Calculated properties

| Compound | Space group | Functional | Shear modulus [GPa] | Young's modulus [GPa] |
|---|---|---|---|---|
| double perovskite Ca3TeO6 | - | r²SCAN | 69 | 175 |
| Ni8HfNb15O48 | P1 | r²SCAN+U | 72 | 189 |
| Ni3Sn | Pmmn, no. 59 | r²SCAN | 67 | 179 |
| LiBe2BO4 | Pc, no. 7 | r²SCAN | 135 | 330 |